{"compound": "TlNpS2F", "space_group": "No. 11", "method": "r2SCAN+rVV10", "neptunium site moment [Bohr magnetons]": 2.55}
{"compound": "VCrNi14", "space_group": "P4/mmm", "method": "DFT (r2SCAN)", "vanadium site moment [Bohr magnetons]": -0.88, "chromium site moment [Bohr magnetons]": 2.40}
{"compound": "Ti2CrRu", "space_group": "No. 123", "method": "DFT (r2SCAN)", "titanium site moment [Bohr magnetons]": -0.30, "chromium site moment [Bohr magnetons]": 2.17, "ruthenium site moment [Bohr magnetons]": 0.15}
{"compound": "K2IrH6", "space_group": "Fm-3m", "method": "DFT (r2SCAN)", "iridium site moment [Bohr magnetons]": 0.42}
{"compound": "ZnWF6", "space_group": "No. 148", "method": "r2SCAN+U", "tungsten site moment [Bohr magnetons]": 0.96}
{"compound": "AlCrSnO6", "space_group": "No. 102", "method": "r2SCAN+U", "chromium site moment [Bohr magnetons]": 1.20}
{"compound": "Li2SrUF8", "space_group": "No. 82", "method": "r2SCAN+U", "uranium site moment [Bohr magnetons]": 1.70}
{"compound": "Ba3UHf2O9", "space_group": "No. 164", "method": "r2SCAN+U", "uranium site moment [Bohr magnetons]": 1.64}
{"compound": "GdInBr6", "space_group": "No. 5", "method": "r2SCAN+rVV10", "gadolinium site moment [Bohr magnetons]": 6.97}
{"compound": "K3AgU2S6", "space_group": "C2/m", "method": "r2SCAN+rVV10", "uranium site moment [Bohr magnetons]": 1.93}
{"compound": "Ag2CuRhO4", "space_group": "No. 10", "method": "r2SCAN+U", "copper site moment [Bohr magnetons]": 0.61, "rhodium site moment [Bohr magnetons]": -0.39}
{"compound": "Co5Pt2", "space_group": "No. 12", "method": "DFT (r2SCAN)", "platinum site moment [Bohr magnetons]": 0.37}
{"compound": "Ni5RuRh6", "space_group": "No. 65", "method": "DFT (r2SCAN)", "ruthenium site moment [Bohr magnetons]": 0.66}
{"compound": "olivine-type NaEuGeO4", "method": "DFT (r2SCAN)", "europium site moment [Bohr magnetons]": 5.93}
{"compound": "Hf6MoFe5", "space_group": "No. 65", "method": "DFT (r2SCAN)", "molybdenum site moment [Bohr magnetons]": 0.21}
{"compound": "K4PaO5", "space_group": "No. 2", "method": "DFT (r2SCAN)", "protactinium site moment [Bohr magnetons]": 0.06}
{"compound": "Y2MnRu3", "space_group": "No. 166", "method": "DFT (r2SCAN)", "yttrium site moment [Bohr magnetons]": -0.05, "manganese site moment [Bohr magnetons]": 3.59, "ruthenium site moment [Bohr magnetons]": -0.35}
{"compound": "ScCoIr", "space_group": "Imma", "method": "DFT (r2SCAN)", "scandium site moment [Bohr magnetons]": -0.15, "cobalt site moment [Bohr magnetons]": 1.81, "iridium site moment [Bohr magnetons]": 0.29}
{"compound": "CePaTe4", "space_group": "No. 44", "method": "r2SCAN+rVV10", "cerium site moment [Bohr magnetons]": 1.04, "protactinium site moment [Bohr magnetons]": 0.84}
{"compound": "Cr2PdC", "space_group": "No. 160", "method": "DFT (r2SCAN)", "palladium site moment [Bohr magnetons]": -0.05}
{"compound": "Rb4Np3PuS8", "space_group": "R-3m", "method": "r2SCAN+rVV10", "plutonium site moment [Bohr magnetons]": 4.79}
{"compound": "V6AuSi", "space_group": "No. 200", "method": "DFT (r2SCAN)", "vanadium site moment [Bohr magnetons]": 0.38, "gold site moment [Bohr magnetons]": 0.10}
{"compound": "SrAg3Ni4O12", "space_group": "Im-3", "method": "r2SCAN+U", "nickel site moment [Bohr magnetons]": 1.12, "oxygen site moment [Bohr magnetons]": -0.13}
{"compound": "K4Np3MoO12", "space_group": "C2/m", "method": "r2SCAN+U", "molybdenum site moment [Bohr magnetons]": 1.74}